Computed values

Task: estimate the PBEsol result for BaSrCdSb$_2$ in Cm.
Answer: longitudinal acoustic velocity (polycrystalline average) 3.227 km s⁻¹, speed of sound (shear waves, polycrystal) 1.819 km s⁻¹ and Debye characteristic temperature from elastic data 184.8 K

Task: estimate the PBEsol result for VMo2Mn in F-43m.
Answer: longitudinal acoustic velocity (polycrystalline average) 6.812 km s⁻¹, speed of sound (shear waves, polycrystal) 3.642 km s⁻¹ and Debye characteristic temperature from elastic data 509.1 K

Task: estimate the HSE06 result for La$_4$S$_2$TeSeH$_4$ in C2/m.
Answer: longitudinal acoustic velocity (polycrystalline average) 4.962 km s⁻¹, speed of sound (shear waves, polycrystal) 2.979 km s⁻¹ and Debye characteristic temperature from elastic data 364.5 K

Task: estimate the PBEsol result for Sc7Ti in P-6m2.
Answer: longitudinal acoustic velocity (polycrystalline average) 5.755 km s⁻¹, speed of sound (shear waves, polycrystal) 3.286 km s⁻¹ and Debye characteristic temperature from elastic data 384.8 K

Q: What does HSEsol give for ordered Na$_{0.5}$Li$_{0.5}$CaSb$_{0.25}$As$_{0.25}$P$_{0.5}$ in Pm?
A: The longitudinal acoustic velocity (polycrystalline average) is 4.985 km s⁻¹, the speed of sound (shear waves, polycrystal) is 2.735 km s⁻¹ and the Debye characteristic temperature from elastic data is 307.0 K.

Task: estimate the MACE-MPA-0 (machine-learned potential) result for Sr$_6$ZrO$_8$ in Fm$\bar{3}$m.
Answer: longitudinal acoustic velocity (polycrystalline average) 5.666 km s⁻¹, speed of sound (shear waves, polycrystal) 3.360 km s⁻¹ and Debye characteristic temperature from elastic data 424.2 K

Task: estimate the PBEsol result for Rb$_2$YScSe$_2$S$_2$ in P2/m.
Answer: longitudinal acoustic velocity (polycrystalline average) 4.438 km s⁻¹, speed of sound (shear waves, polycrystal) 2.585 km s⁻¹ and Debye characteristic temperature from elastic data 286.1 K

Task: estimate the PBEsol result for Ta$_2$NbRu$_6$Pt$_3$ in C2/m.
Answer: longitudinal acoustic velocity (polycrystalline average) 5.887 km s⁻¹, speed of sound (shear waves, polycrystal) 3.361 km s⁻¹ and Debye characteristic temperature from elastic data 455.6 K

Task: estimate the PET-OMAD-S (machine-learned potential) result for AlNbO4 in F-43m.
Answer: longitudinal acoustic velocity (polycrystalline average) 7.465 km s⁻¹, speed of sound (shear waves, polycrystal) 2.979 km s⁻¹ and Debye characteristic temperature from elastic data 349.7 K

Task: estimate the HISS result for BaSr$_5$S$_2$Se$_4$ in C2/m.
Answer: longitudinal acoustic velocity (polycrystalline average) 4.479 km s⁻¹, speed of sound (shear waves, polycrystal) 2.640 km s⁻¹ and Debye characteristic temperature from elastic data 278.9 K

Task: estimate the PET-OMAD-S (machine-learned potential) result for Ba$_3$GaO in Pm$\bar{3}$m.
Answer: longitudinal acoustic velocity (polycrystalline average) 3.347 km s⁻¹, speed of sound (shear waves, polycrystal) 1.866 km s⁻¹ and Debye characteristic temperature from elastic data 196.7 K

Q: What does PET-OMat-S (machine-learned potential) give for V$_2$MoIr in Fm$\bar{3}$m?
A: The longitudinal acoustic velocity (polycrystalline average) is 5.658 km s⁻¹, the speed of sound (shear waves, polycrystal) is 2.886 km s⁻¹ and the Debye characteristic temperature from elastic data is 398.4 K.

Task: estimate the PET-OMat-S (machine-learned potential) result for MgYIr$_4$ in F$\bar{4}$3m.
Answer: longitudinal acoustic velocity (polycrystalline average) 4.553 km s⁻¹, speed of sound (shear waves, polycrystal) 2.239 km s⁻¹ and Debye characteristic temperature from elastic data 288.6 K

Task: estimate the PET-OMat-S (machine-learned potential) result for Li$_2$ZnSi in F$\bar{4}$3m.
Answer: longitudinal acoustic velocity (polycrystalline average) 5.925 km s⁻¹, speed of sound (shear waves, polycrystal) 3.609 km s⁻¹ and Debye characteristic temperature from elastic data 495.4 K

Task: estimate the SevenNet-l3i5 (machine-learned potential) result for Ba3MgO in Pm-3m.
Answer: longitudinal acoustic velocity (polycrystalline average) 2.516 km s⁻¹, speed of sound (shear waves, polycrystal) 1.554 km s⁻¹ and Debye characteristic temperature from elastic data 152.2 K

Q: What does PBEsol give for ordered KAuSe$_{0.75}$S$_{0.25}$ in Pm?
A: The longitudinal acoustic velocity (polycrystalline average) is 1.672 km s⁻¹, the speed of sound (shear waves, polycrystal) is 0.832 km s⁻¹ and the Debye characteristic temperature from elastic data is 87.28 K.

Q: What does SevenNet-l3i5 (machine-learned potential) give for antiperovskite La$_3$InO?
A: The longitudinal acoustic velocity (polycrystalline average) is 3.583 km s⁻¹, the speed of sound (shear waves, polycrystal) is 1.613 km s⁻¹ and the Debye characteristic temperature from elastic data is 181.0 K.

Task: estimate the PBEsol result for Ta8Zr3Nb in C2/m.
Answer: longitudinal acoustic velocity (polycrystalline average) 4.095 km s⁻¹, speed of sound (shear waves, polycrystal) 1.926 km s⁻¹ and Debye characteristic temperature from elastic data 243.2 K

Q: What does LDA give for Ru3Rh in Pm-3m?
A: The longitudinal acoustic velocity (polycrystalline average) is 7.087 km s⁻¹, the speed of sound (shear waves, polycrystal) is 4.159 km s⁻¹ and the Debye characteristic temperature from elastic data is 582.2 K.

Q: What does MACE-MPA-0+D3(BJ) (machine-learned potential) give for Ba$_2$GaSbO$_6$ in Fm$\bar{3}$m?
A: The longitudinal acoustic velocity (polycrystalline average) is 5.989 km s⁻¹, the speed of sound (shear waves, polycrystal) is 3.393 km s⁻¹ and the Debye characteristic temperature from elastic data is 473.3 K.

Task: estimate the PET-MAD-S 1.6+D3(BJ) (machine-learned potential) result for Ba2YAuO6 in Fm-3m.
Answer: longitudinal acoustic velocity (polycrystalline average) 5.653 km s⁻¹, speed of sound (shear waves, polycrystal) 3.210 km s⁻¹ and Debye characteristic temperature from elastic data 434.0 K

Q: What does PBEsol give for ordered In$_{0.4}$Al$_{0.6}$As$_{0.6}$P$_{0.4}$ in Imm2?
A: The longitudinal acoustic velocity (polycrystalline average) is 5.322 km s⁻¹, the speed of sound (shear waves, polycrystal) is 2.930 km s⁻¹ and the Debye characteristic temperature from elastic data is 337.9 K.

Task: estimate the PBEsol result for Ni$_2$CuIn$_3$ in Cmmm.
Answer: longitudinal acoustic velocity (polycrystalline average) 4.535 km s⁻¹, speed of sound (shear waves, polycrystal) 2.366 km s⁻¹ and Debye characteristic temperature from elastic data 305.8 K

Task: estimate the PET-MAD-S 1.6 (machine-learned potential) result for YMgLaAg in F-43m.
Answer: longitudinal acoustic velocity (polycrystalline average) 3.539 km s⁻¹, speed of sound (shear waves, polycrystal) 1.835 km s⁻¹ and Debye characteristic temperature from elastic data 202.9 K